Computed values

We ran RPBE at r2SCAN's lattice on the Zn vacancy complexed with a H interstitial in zinc blende ZnS (F4̄3m) (charge -1, C3v symmetry, local vibrational mode: the 3rd highest of 3, mostly of atoms other than the defect's H, 2-fold degenerate, in a phonon gap) (remark: its lab check passed, but had no case like this) and found that its harmonic vibrational frequency (64-site supercell, single k-point) is 260 cm-1.
We ran HSE06 ΔSCF on an O atom (bonded to 2 Si at 1.59 to 1.70 Å with an angle of 151°; 3.8 Å from the defect's centre; 0.2 Å into the Si from the interface) at a Si vacancy (charge +1; spin moment 1 μB; 3.4 Å into the Si from the interface) in a stack of model structure 3 for the SiO₂-on-Si(001) system (remark: atoms' shifts narrowly missed their lab check; one small model of the interface; the mean of any spin-split line; atoms move off their sites; the defect has rebonded away from its first site) and found that its O 1s BE shift vs. the same atom without the defect is 1.23 eV.
We ran harmonic transition-state theory on optB88-vdW//rev-vdW-DF2 on the reaction CHCCCHCHO* + O* → CHCCCHCO* + OH* on the Ir(100) surface (remark: the same calculation in rev-vdW-DF2 missed its lab check on barriers) and found that its log10 of the forward rate coefficient in s⁻¹ per surface site at 200 °C, for unit coverages of the reactants is 1.9, its log10 of the forward rate coefficient in s⁻¹ per surface site at 300 °C, for unit coverages of the reactants is 3.8 and its log10 of the forward rate coefficient in s⁻¹ per surface site at 400 °C, for unit coverages of the reactants is 5.2.
When the P-4m2 phase of InAlP₂ in which silicon substitutes for 12.5% of the indium atoms (1.4×10²¹ dopants per cm³) (long-range-ordered alloy, regularly spaced neutral dopants, constrained to the pristine r2SCAN cell, no SO coupling) is calculated with LAK on r2SCAN geometries (remark: not checked against measurements), the number of free electrons donated by each dopant atom is 1.
When the band of the rock of CH3 bonded to C (mixed with the C-C stretch of CH3 bonded to C; rock of CH3 bonded to N; the lower in wavenumber of 2 such; 3 modes per cell) at the reacting site after the step Hf(NEtMe)4 → Hf(NEtMe)3* + NEtMe* on p(2×2) buckled-dimer reconstruction of clean Si(100) (cell area 1.2 nm²) is calculated with r2SCAN+rVV10 (remark: not checked against measurements; the product may have lower forms), the surface-normal component of the infrared intensity per cell is 0.7 km/mol.
We ran r2SCAN meta-GGA on P on Si's site with added H near the interface of SiO2 on Si0.75Ge0.25(001) strained to Si (depth in Si₀.₇₅Ge₀.₂₅ = 3.5 Å, relative to interface 1) (remark: one site in one model; shallow levels aren't counted; the passivant doesn't stay bonded at the defect) and found that its defect charge q stable over the whole Si₀.₇₅Ge₀.₂₅ bandgap is 0.00 e.
When the band of the skeletal bend at N bonded to two C and Ge (mixed with the Ge-N stretch of N bonded to two C and Ge; skeletal bend at Ge bonded to three Ge and N; one mode per cell) at the reacting site after the step Hf(NMe2)4 → Hf(NMe2)3* + NMe2* on p(2×2) buckled-dimer reconstruction of clean Ge(100) (cell area 1.3 nm²) is calculated with r2SCAN+rVV10 (remark: not checked against measurements; the product may have lower forms), the surface-normal component of the infrared intensity per cell is 1.5 km/mol.
When a Fe dopant on a Ga site in beta-Ga₂O₃ (octahedral Ga site, charge state +1, 2 unpaired electrons, no free-carrier scattering, 1×10²⁰ cm⁻³, direction-averaged) is calculated with r2SCAN + T-matrix and Boltzmann transport (remark: this method missed its lab check on dopants that give free carriers; the defect's scattering is probably a little low; leaves out scattering by the defect's spin or reorientation; the change in the bonds probably reaches beyond the atoms calculated; probably a little high, from the phonon mesh), the drop in κ_lat at T = 300 K is 5.3 % and the thermal resistivity increment ΔW (300 K) is 3.0 m K/kW.
We ran harmonic transition-state theory on r2SCAN+rVV10//rev-vdW-DF2 on H transfer to the surface (SiH₃Cl* → SiH₂Cl* + H*) on the Si-terminated TaSi₂(101̄2) slab with a preadsorbed F layer of 15.7 atoms nm⁻² (surface cell area 1.53 nm²) (remark: the same calculation in rev-vdW-DF2 missed its lab check on clean surfaces' barriers; the surface itself rearranges; the layer rearranges into a lower form than its reference; an adsorbed state may be short-lived; it may split as it lands; the layer has a lower arrangement that the search missed; counts from the reactant's rearranged layer; the top may be too high, as its layer is in a higher form than the reactant's; the search may have missed a lower arrangement of the layer; may include a further rebuilding of the surface; the saddle is mainly another motion than the bond's breaking) and found that its lg(k_fwd/s⁻¹) at 200 °C is 0.4, its lg(k_fwd/s⁻¹) at 300 °C is 2.1 and its lg(k_fwd/s⁻¹) at 400 °C is 3.4.
We ran harmonic transition-state theory on r2SCAN+rVV10//rev-vdW-DF2 on SiHCl₃* → SiHCl₂* + Cl* on NiSi(111) (Ni/Si-terminated) with 1.9 nm⁻² of preadsorbed acetylacetonate (1.54 nm² cell, acac: acetylacetonate) (remark: the same calculation in rev-vdW-DF2 missed its lab check on clean surfaces' barriers; the path may rise further; only an estimate, as no saddle converged) and found that its lg(k_fwd/s⁻¹) at 200 °C is 8.2, its lg(k_fwd/s⁻¹) at 300 °C is 8.8, its lg(k_fwd/s⁻¹) at 400 °C is 9.2, its log10(k_rev/s⁻¹) at 300 °C, per site at unit coverages is -2.5 and its log10 of the reactive uptake coefficient at 300 °C, excluding site blocking by the layer is -3.1.
When aqueous Si-O scission with the H₃PO₄/H₃O⁺ pair as the etchant (Si(OSiH₃)₃-OH cluster for SiO₂) (with 3 extra water molecules treated explicitly, 1 mol L⁻¹ preassembled etchant, via an associative pathway) is calculated with r2SCAN-D4/SMD//B3LYP-D4 (remark: this method missed its lab check), the activation free energy at 25 °C (largest rise from the reactants or any earlier minimum) is 67.8 kJ/mol and the log10 of the reaction rate per bond in 1/s from the Eyring equation at 25 °C with the preassociated etchant complex at 1 M is 0.9.
When oxygen vacancy in amorphous In–Sn–Zn–O (In:Sn:Zn = 3:1:2) is calculated with DD-PBE0 (remark: a learned potential made the glass; leaves out levels buried in the valence band; some of its traps are shallow in r2SCAN, and may ionise in a larger cell), the site-to-site standard deviation of the filled Kohn-Sham defect level, q = 0 is 0.43 eV.
We ran rev-vdW-DF2 on an antiparallel bilayer of GaSe-type InTe sliding from AbbA BaaB to AbbA CbbC stacking (site order: bottom to top, uppercase = anion) (remark: not checked against measurements; sensitive to the choice of valence shells) and found that its interlayer binding energy (in AbbA CbbC stacking) is 15.96 meV/Å², its activation energy for sliding out of the AbbA CbbC stacking is 31.63 meV per unit cell, its sliding barrier per area (out of AbbA CbbC stacking) is 1.954 meV/Å², its per-cell sliding energy barrier out of AbbA BaaB stacking is 19.66 meV per unit cell and its peak interlayer shear stress (out of AbbA CbbC stacking) is 395 MPa.
We ran r2SCAN+rVV10 on rescaled rev-vdW-DF2 geometries on atomic chlorine occupying a subsurface interstice of cobalt/silicon-terminated CoSi(100) (1.3 chlorine atoms per nm², in the most stable of the sites lying 2.15 to 4.3 Å under the surface) (remark: the same calculation in rev-vdW-DF2 missed its lab check on pure metals; the slab may have a lower magnetic state; the clean slab may be magnetic; metastable, as a structure with a displaced host atom lies over 1 eV lower) and found that its ΔE_abs = E(host + Cl) + ½ E(H₂, gas) − E(host) − E(HCl, gas) is 9.22 eV.
When the reaction Si-F + H2S → Si-SH + HF of one molecule with one Si-F bond in fluorinated silica glass (SiOF) at 7 at.% F (simulated as Si₃₆F₈O₆₈) (at one 1.58 Å bond picked as typical, with the attacked Si bonded to F at 1.58, O at 1.60, O at 1.62 and O at 1.62 Å, and the leaving F to 1 Si, in the product) is calculated with r2SCAN+rVV10 (remark: the glass is a bond-switching model), the separation between the Si under attack and the incoming molecule's S is 2.09 Å.
We ran r2SCAN meta-GGA on an O atom (bonded to 2 In and 2 Zn; 3.33 Å from the defect) at interstitial H (charge -1; as H on metal; nearest metals In at 1.9 Å, In at 2.0 Å, Zn at 2.5 Å, Zn at 2.8 Å and In at 3.0 Å) in amorphous oxide of In and Zn in the atomic ratio 2:1 (remark: not checked against measurements; a learned potential made the glass; usually not the lowest form at this charge; without the cell's charged background, about 0.2 eV higher per unit of positive charge; with the core hole its sign may differ) and found that its initial-state O 1s core-level shift (CLS) from the mean O binding energy in the defect-free film is -0.19 eV and its initial-state contribution to the O 1s binding energy shift, referenced to the same atom with no defect present is -0.03 eV.